First-principles data

We ran r2SCAN on Ag3P11 (Cm) and found that its single-crystal elastic constant C44 is 37.9 GPa, its single-crystal elastic constant C55 is 32.1 GPa, its single-crystal elastic constant C66 is 33.3 GPa, its single-crystal elastic constant C15 is 4.1 GPa, its single-crystal elastic constant C25 is -0.5 GPa and its single-crystal elastic constant C35 is 0.0 GPa.
We ran r2SCAN+rVV10 and r2SCAN on Cu6TaNbTe8 (P-4m2) and found that its single-crystal elastic constant C11 is 71.8 GPa, its single-crystal elastic constant C12 is 21.0 GPa, its single-crystal elastic constant C13 is 22.0 GPa, its single-crystal elastic constant C33 is 71.0 GPa, its single-crystal elastic constant C44 is 25.4 GPa and its single-crystal elastic constant C66 is 24.5 GPa.
We ran r2SCAN and HSE06 on NiAlCr4S8 (F-43m) and found that its single-crystal elastic constant C11 is 156 GPa, its single-crystal elastic constant C12 is 65.0 GPa and its single-crystal elastic constant C44 is 52.1 GPa.
We ran r2SCAN on Mg3ZnO4 (Cm) and found that its single-crystal elastic constant C11 is 177 GPa, its single-crystal elastic constant C12 is 102 GPa, its single-crystal elastic constant C13 is 89.7 GPa, its single-crystal elastic constant C22 is 206 GPa, its single-crystal elastic constant C23 is 108 GPa and its single-crystal elastic constant C33 is 202 GPa.
We ran r2SCAN+rVV10 and r2SCAN on Ca2MgBi2 (Cmc2_1) and found that its single-crystal elastic constant C11 is 87.3 GPa, its single-crystal elastic constant C12 is 29.7 GPa, its single-crystal elastic constant C13 is 24.6 GPa, its single-crystal elastic constant C22 is 65.4 GPa, its single-crystal elastic constant C23 is 20.6 GPa and its single-crystal elastic constant C33 is 30.1 GPa.
When CdP2 (Pna2_1) is calculated with r2SCAN, the single-crystal elastic constant C44 is 40.9 GPa, the single-crystal elastic constant C55 is 31.0 GPa and the single-crystal elastic constant C66 is 30.9 GPa.
When Ga2TiO5 (P21) is calculated with r2SCAN, the single-crystal elastic constant C11 is 311 GPa, the single-crystal elastic constant C12 is 113 GPa, the single-crystal elastic constant C13 is 180 GPa, the single-crystal elastic constant C22 is 292 GPa, the single-crystal elastic constant C23 is 156 GPa and the single-crystal elastic constant C33 is 306 GPa.
We ran r2SCAN+rVV10 and r2SCAN on AuIn5Te8 (C2) and found that its single-crystal elastic constant C44 is 20.7 GPa, its single-crystal elastic constant C55 is 9.1 GPa, its single-crystal elastic constant C66 is 20.8 GPa, its single-crystal elastic constant C15 is 0.0 GPa, its single-crystal elastic constant C25 is 0.0 GPa and its single-crystal elastic constant C35 is 0.1 GPa.
We ran r2SCAN on Cd3BeO4 (Pmn2_1) and found that its single-crystal elastic constant C11 is 165 GPa, its single-crystal elastic constant C12 is 110 GPa, its single-crystal elastic constant C13 is 103 GPa, its single-crystal elastic constant C22 is 176 GPa, its single-crystal elastic constant C23 is 106 GPa and its single-crystal elastic constant C33 is 189 GPa.
We ran r2SCAN+rVV10 and r2SCAN on Hf2Se3S3 (Pm) and found that its single-crystal elastic constant C44 is 17.9 GPa, its single-crystal elastic constant C55 is 7.9 GPa, its single-crystal elastic constant C66 is 35.2 GPa, its single-crystal elastic constant C15 is 0.2 GPa, its single-crystal elastic constant C25 is 1.3 GPa and its single-crystal elastic constant C35 is 2.5 GPa.
When Sr2Ga2SiO7 (P2_1) is calculated with r2SCAN, the single-crystal elastic constant C46 is -0.2 GPa.
When InAlSe3 (Cmc2_1) is calculated with r2SCAN+rVV10 and r2SCAN, the single-crystal elastic constant C11 is 97.9 GPa, the single-crystal elastic constant C12 is 18.5 GPa, the single-crystal elastic constant C13 is 26.9 GPa, the single-crystal elastic constant C22 is 35.5 GPa, the single-crystal elastic constant C23 is 10.8 GPa and the single-crystal elastic constant C33 is 107 GPa.